DFT results

- InSnSb in #156: PBEsol incompressibility 42 GPa
- AlIn₂Ga₃PAs₅ in #146: PET-OMat-S (machine-learned potential) incompressibility 58 GPa